{"formula": "SnGe5As4", "sg": "C2/m", "xc": "r2SCAN meta-GGA", "bulk modulus [GPa]": 23}
{"formula": "MnCo", "sg": "Pm-3m", "xc": "r2SCAN meta-GGA", "bulk modulus [GPa]": 206}
{"formula": "Sc6OsTe2", "sg": "P-62m", "xc": "r2SCAN meta-GGA", "bulk modulus [GPa]": 74}
{"formula": "Tl2BaSnTe4", "sg": "I-42m", "xc": "r2SCAN+rVV10", "bulk modulus [GPa]": 25}
{"formula": "D022 NbGa3", "xc": "r2SCAN meta-GGA", "bulk modulus [GPa]": 137}
{"formula": "HfAuAl", "sg": "F-43m", "xc": "r2SCAN meta-GGA", "bulk modulus [GPa]": 135}
{"formula": "LuCoF6", "sg": "P-1", "xc": "r2SCAN+U", "bulk modulus [GPa]": 15}
{"formula": "CeCu3Ir4O12", "sg": "Im-3", "xc": "r2SCAN+U", "bulk modulus [GPa]": 242}